formula; symmetry; system; method; theoretical E_gap [eV]
(11-20) GaAlPSb surface; No. 160; slab thickness = 6.2 Å; HSE06@PBE; 0.70